Simulation summary

r2SCAN predicts that the ZrFeIr (013) surface [Imma] has a workfunction of 4.1 eV. r2SCAN predicts that GdCo2Ni2B [Cmmm] has a volume of 12 Å3/atom. In the lab, SrCu2O2 (I41/amd) shows a density of 5.51 g/cm³ (single crystal, direct density measurement). r2SCAN+U gives SrCu2O2 [I4_1/amd] a ρ of 5.64 g cm⁻³ and an E_hull (compound itself excluded from the hull) of -11 meV/atom. r2SCAN gives the Mg2Si5N8 (112) surface [Pmn2_1] (remark: may be polar) a surface formation energy of 2.1 J/m^2. HSE06 predicts that CuBe2GaS4 [I-42m] has a computed energy gap of 3.4 eV. BEEF-vdW, on RPBE's structures gives the MnIr2 (311) surface [Cmmm] (slab: large) an adsorption energy ΔE_O calculated with the BEEF-vdW functional of -0.31 eV. r2SCAN+rVV10 gives a neutral aluminum vacancy (V(Al)) in TmAl [Cmcm] (Al-rich regime) a ΔE_f of 2.1 eV. r2SCANh predicts that CuHg8Zn7O16 [C2/m] (remark: the magnetic order is undecided) has a net magnetization of 0.0 Bohr magnetons per atom. r2SCAN predicts that Fe6CoSi [R3m] has a net magnetization of 2.1 Bohr magnetons per atom. r2SCAN predicts that SrTi7Co16Ge8 [Fm-3m] has a ρ of 7.99 g cm⁻³, an E_hull (compound itself excluded from the hull) of 120 meV/atom, a cohesive energy of 4.78 eV/atom and a D(E_F) of 0.23 per eV per atom. Experimentally, AgInSnS4 (spinel, Fd-3m) has a density of 4.923 g/cm³ (X-ray density). r2SCAN gives AgInSnS4 [Imma] a ρ of 4.92 g cm⁻³, an E_hull (compound itself excluded from the hull) of -22 meV/atom and a cohesive energy of 3.47 eV/atom. HSE06 predicts that BaCaZnS3 [Pnma] has an E_form of -1.9 eV/atom. the study of doping limits (r2SCAN+rVV10, against HSE06's band edges) gives Ag2CdSnSe2S2 [C2] an E_C − E_F at the n-type doping limit of 0.061 eV and a p-type doping limit relative to the valence band maximum of 0.36 eV. r2SCAN gives the B2 IrAl (211) surface [Pm-3m] a surface formation energy of 2.4 J/m^2. HSE06 predicts that La8GaAl7O24 [Pm-3m] has a volume of 11 Å3/atom. the study of a defect in DD-RSH-CAM (with r2SCAN+rVV10's lattice and size correction) gives the fluorine interstitial (F(i)) in alacranite (As8S9) [P2/c] a donor level below the CBM (DD-RSH-CAM) of 1.88 eV, a defect acceptor level above the VBM (DD-RSH-CAM) of 1.46 eV and a deepest defect level from the nearest band edge (DD-RSH-CAM) of 1.46 eV.